Au$_2$O$_3$(010) surface (Fdd2, no. 43), film thickness 9.6 Å / PBEsol / calculated direct gap E$_g$,dir: 0.265 eV
ordered CdTe$_{0.75}$Se$_{0.25}$ (R3m, no. 160), neutral Te monovacancy, 32-atom simulation cell, -3% equibiaxial strain parallel to (111) / LDA / average outward displacement of the defect's nearest neighbors: -0.423 Å / largest displacement of a host atom: 0.821 Å